DFT results

a free-standing (100) film of 6 cation layers cut from monoclinic (P21/c) Hf0.5Zr0.5O2, Hf and Zr in alternate planes, with 1 × (3 O replaced by 2 N) on each face per 27 Å² cell; r2SCAN+rVV10 (remark: not checked against measurements; the k-mesh can miss a band edge); ionisation energy (mean of both faces): 5.64 eV; electron affinity (mean of both faces): 2.66 eV; calculated band gap (counting any surface states): 2.98 eV
free-standing (111) slab of polar orthorhombic (Pca21) ZrO2 with 4 cation layers, P along c, 1 F⁻ adsorbed on the P+ surface and 1 F substituting for O on the P− surface per 46 Å²; r2SCAN+rVV10 (remark: the same calculation in HSE06 missed its lab check; the k-mesh can miss a band edge); ionisation energy (from the bulk band edge, polarization's positive face): 7.55 eV; ionisation energy (from the bulk band edge, polarization's negative face): 7.24 eV
a free-standing (111) film of 5 cation layers cut from monoclinic (P21/c) HfO2, with 3 H2O taken up on each face per 49 Å² cell; r2SCAN+rVV10 (remark: the same calculation in HSE06 missed its lab check; sensitive to the arrangement of H; the k-mesh can miss a band edge); ionisation energy (from the bulk band edge, mean of both faces): 6.67 eV
isolated TiO2(110) slab of 12 cation layers cleaved from bulk anatase (I41/amd), surface loading of 1 H2O for every 25 Å² of each face; HSE06 on r2SCAN+rVV10 geometries (remark: this method missed its lab check; sensitive to the arrangement of H; the k-mesh can miss a band edge); ionisation energy (from the bulk band edge, mean of both faces): 8.69 eV
free-standing (-111) slab of monoclinic (P21/c) Hf0.5Zr0.5O2 with 6 cation layers, Hf and Zr in alternate planes, bare, doped with 1 Si for Hf per 44 Å² cell, dopants in the outermost cation layer; r2SCAN+rVV10 (remark: not checked against measurements; the k-mesh can miss a band edge); ionisation energy (face near the dopants): 7.54 eV; ionisation energy (far face): 6.83 eV; electron affinity (face near the dopants): 3.57 eV; electron affinity (far face): 2.87 eV; calculated band gap (counting any surface states): 3.97 eV
4-cation-layer free-standing (100) slab of C2/m θ-Al2O3, indexed with a = 11.8 Å, b = 2.9 Å, c = 5.6 Å, no adsorbates; r2SCAN+rVV10 (remark: not checked against measurements; the k-mesh can miss a band edge); ionisation energy (mean of both faces): 7.23 eV; electron affinity (mean of both faces): 1.98 eV; calculated band gap (counting any surface states): 5.26 eV
a free-standing (-111) film of 6 cation layers cut from monoclinic (P21/c) Hf0.5Zr0.5O2, Hf and Zr in alternate planes, bare, doped with 2 Gd for Hf and 1 O vacancy per 44 Å² cell, dopants in the middle layers; one-shot HSE06 on r2SCAN+rVV10 orbitals and geometries (remark: not checked against measurements; the k-mesh can miss a band edge; 4f levels left out); ionisation energy (face with the higher vacuum level): 7.64 eV; ionisation energy (face with the lower vacuum level): 7.15 eV; electron affinity (face with the higher vacuum level): 3.00 eV; electron affinity (face with the lower vacuum level): 2.52 eV; calculated band gap (counting any surface states): 4.64 eV